Simulation summary

When the band of the Si-O stretch of OH bonded to Hf and Si (one mode per cell) at the reacting site after the step O-HfBr3* + H2S → O-HfBr2(SH)* + HBr (earlier: HfBr4 binds at O-H and loses Br as HBr) on α-cristobalite SiO2(101) surface with 4.9 single silanol groups per nm² (1.6 nm² supercell) is calculated with rev-vdW-DF2 (remark: such values missed their lab check in r2SCAN+rVV10; the product may have lower forms), the harmonic frequency is 790 1/cm. We ran r²SCAN+rVV10 on the band of the N-H stretch of hydrogen-bonded NH bonded to two Si (the lower in wavenumber of 2 such; one mode per cell) at the reacting site before the step N-H* + N-Hf(NH2)3* → (N)2Hf(NH2)2* + NH3 (earlier: HfCl4 binds at N-H and loses Cl as HCl, then NH3 replaces the grafted group's Cl with NH2, releasing HCl (three times)) on β-Si3N4(0001) with 6.0 NH2 and 6.0 NH per nm² (1.5 nm² cell) (remark: such values missed their lab check in r2SCAN+rVV10) and found that its harmonic frequency is 3126 1/cm and its harmonic wavenumber with deuterium substituted for hydrogen is 2288 1/cm. We ran r²SCAN+rVV10 on the band of the antisymmetric C-H stretch of CH3 bonded to Si (6 modes per cell) at the reacting site after the step N-H* + SiMe3(NMe2) → N-SiMe3* + HNMe2 on aminated monoclinic HfO2(001), with 3.8 bridging NH2 and 3.8 bridging OH per nm² (1.1 nm² cell) (remark: such values missed their lab check in r2SCAN+rVV10; the product may have lower forms) and found that its intensity-weighted average harmonic wavenumber is 3087 1/cm, its anharmonic vibrational frequency in the Morse approximation is 2958 1/cm and its harmonic wavenumber with deuterium substituted for hydrogen is 2282 1/cm. We ran HSE06 at r²SCAN's lattice on As on C's site next to interstitial C in C (Fd-3m) (charge -1, Cs symmetry, local vibrational mode: the 2nd highest of 5 found about its light atoms) (remark: the defect has a further local mode, which wasn't calculated) and found that its harmonic vibrational frequency is 1679 1/cm. We ran DFT (r2SCAN) on the vacancy–hydrogen complex (Va_P–H_i) in zinc-blende InP (charge 0, C2v symmetry, local vibrational mode: the highest of 3, an asymmetric In-H-In stretch) (remark: the cell may be too small; may depend on the cell's size and k-points; rough, as the stretch pulls hard on its neighbours) and found that its harmonic vibrational frequency is 932 1/cm and its ω_harm (defect H → D) is 663 1/cm. When the lithium–silicon complex (Li_Ga–Si_Ga) in monoclinic Ga2O3 (charge 0, at a 4-fold site of Ga, C1 symmetry, local vibrational mode: the highest of 3, mainly a stretch of O-Si) is calculated with DFT (r2SCAN) (remark: its lab check passed, but had no case like this), the harmonic vibrational frequency is 985 1/cm, the harmonic wavenumber for ²⁸Si → ³⁰Si isotopic substitution at the Si atom of the defect is 973 1/cm and the harmonic wavenumber after ¹⁶O → ¹⁸O isotopic substitution of one oxygen atom 1.60 Å from the defect's silicon is 953 1/cm. We ran RPBE at r²SCAN's lattice on the germanium–nitrogen complex (Ge_La–N_O) in hexagonal La2O3 (P-3m1, #164) (charge 0, at a 4-fold site of O, C1 but nearly Cs symmetry, local vibrational mode: the highest of 2 found about its light atoms, mainly a stretch of Ge-N) (remark: its lab check passed, but had no case like this) and found that its harmonic vibrational frequency is 740 1/cm. We ran HSE06 at r²SCAN's lattice on the arsenic–hydrogen complex (As_Ga–H_i) in zinc-blende GaAs (F-43m, #216) (charge -1, C3v symmetry, local vibrational mode: the highest of 2, mainly a stretch of As-H) and found that its harmonic frequency calculated in the 64-atom host supercell with one k-point is 1872 1/cm. We ran DFT (r2SCAN) on the aluminum–molybdenum complex (Al_In–Mo_In) in cubic In2O3 (charge +3, C1 symmetry, local vibrational mode: the highest of 3 found about its light atoms, mostly of atoms other than the defect's Al) (remark: its lab check passed, but had no case like this; the structure may be metastable in r2SCAN; further local modes may be missing; may lie within the host's longitudinal optical band) and found that its harmonic vibrational frequency is 642 1/cm. We ran DFT (r2SCAN) on a vacancy of Te next to interstitial H in ZnTe (F-43m) (charge +1, C2v symmetry, local vibrational mode: the 4th highest of 4 found about its light atoms, mostly of atoms other than the defect's H, in a phonon gap) (remark: its lab check passed, but had no case like this) and found that its harmonic vibrational frequency is 155 1/cm. We ran DFT (r2SCAN) on Nb on Mo's site next to O on S's site in 2H-MoS2 (P63/mmc) (2H polytype, at the measured lattice, charge -1, Cs symmetry, local vibrational mode: the highest of 4) and found that its harmonic vibrational frequency is 550 1/cm and its harmonic wavenumber after ¹⁶O → ¹⁸O isotopic substitution of the defect's oxygen is 524 1/cm. We ran rev-vdW-DF2 on the band of the rock of CH3 bonded to C (mixed with the rock of CH2 bonded to C and N; one mode per cell) at the reacting site after the step Si-H* + Hf(NEtMe)4 → Si-Hf(NEtMe)3* + HNEtMe on H-terminated Si0.5Ge0.5(100)-(2×1) (one H per dimer atom) (1.2 nm² supercell) (remark: one random arrangement of the alloy; the product may have lower forms) and found that its harmonic frequency is 771 1/cm.